ωB97X-D3(BJ) gives the gas-phase protolysis Ir(CH2CHCHCH2)Cp + N2H4 → Ir(CH2CHCHCH2)(NH2NH) + CpH a distance between the newly bonded Ir and N atoms in the first product of 1.99 Å, a MBO of the newly formed Ir–N bond in product 1 of 1.32, an Ir Hirshfeld charge (first product) of 0.10 e, a H-C bond length in the second product (bond formed by the reaction) of 1.11 Å and a Mayer bond order between the newly bonded H and C atoms in the second product of 0.92.